## Ta in Im-3m, in tension along [211], other stresses relaxed
r²SCAN results
lowest vibrational frequency of a small supercell strained 15% in tension (rigid translations removed, imaginary shown as negative): -0.20 THz

## WSi2 in I4/mmm, C11b structure, in hydrostatic tension
r²SCAN results
lowest phonon frequency at 6% mean linear strain (small-supercell wavevectors, translational modes excluded, negative if imaginary): 2.12 THz
lowest phonon frequency at 8% mean linear strain (small-supercell wavevectors, translational modes excluded, negative if imaginary): 1.21 THz

## PtAl2 in Fm-3m, fluorite-type structure, in tension along [110], other stresses relaxed
r²SCAN results
lowest vibrational frequency of a small supercell strained 12.5% in tension (rigid translations removed, imaginary shown as negative): 1.02 THz
lowest vibrational frequency of a small supercell strained 17.5% in tension (rigid translations removed, imaginary shown as negative): -0.58 THz

## Si in Fd-3m, in shear on (001) along [100], other stresses relaxed
r²SCAN results
remark: past the first instability in r2SCAN
minimum phonon frequency over q-points commensurate with a small supercell at a shear strain of 24.5% (excluding acoustic modes at Γ, imaginary given as negative): 3.75 THz

## NiAl in Pm-3m, in compression along [111], other stresses relaxed
r²SCAN results
lowest phonon frequency at 8% compressive strain (small-supercell wavevectors, translational modes excluded, negative if imaginary): 2.57 THz
lowest phonon frequency at 10% compressive strain (small-supercell wavevectors, translational modes excluded, negative if imaginary): 1.82 THz

## Al2O3 in R-3c, corundum-type structure, in tension along [2-1-13], other stresses relaxed
r²SCAN results
lowest vibrational frequency of a small supercell strained 8.8% in tension (rigid translations removed, imaginary shown as negative): 4.87 THz

## Cu in Fm-3m, under a constant hydrostatic pressure of 4 GPa, in tension along [111], other stresses relaxed, stress and strain counted from the hydrostatic state
r²SCAN results
lowest vibrational frequency of a small supercell strained 10% in tension (rigid translations removed, imaginary shown as negative): 2.18 THz

## TiN in Fm-3m, in shear on (110) along [001], other stresses relaxed
r²SCAN results
remark: past the first instability in r2SCAN
minimum phonon frequency over q-points commensurate with a small supercell at a shear strain of 31.5% (excluding acoustic modes at Γ, imaginary given as negative): -2.65 THz
minimum phonon frequency over q-points commensurate with a small supercell at a shear strain of 35% (excluding acoustic modes at Γ, imaginary given as negative): -4.33 THz

## Ir in Fm-3m, in tension along [221], other stresses relaxed
r²SCAN results
lowest vibrational frequency of a small supercell strained 5% in tension (rigid translations removed, imaginary shown as negative): 1.92 THz

## LiNbO3 in R3c, LiNbO3-type structure, in tension along [10-1-1], other stresses relaxed
r²SCAN results
lowest vibrational frequency of a small supercell strained 8.8% in tension (rigid translations removed, imaginary shown as negative): 2.91 THz

## ZnO in P63mc, wurtzite structure, in shear on (0001) along [2-1-10], other stresses relaxed
r²SCAN results
minimum phonon frequency over q-points commensurate with a small supercell at a shear strain of 24.5% (excluding acoustic modes at Γ, imaginary given as negative): 1.55 THz

## Ge in Fd-3m, in shear on (111) along [1-10], other stresses relaxed
r²SCAN results
minimum phonon frequency over q-points commensurate with a small supercell at a shear strain of 21% (excluding acoustic modes at Γ, imaginary given as negative): 1.98 THz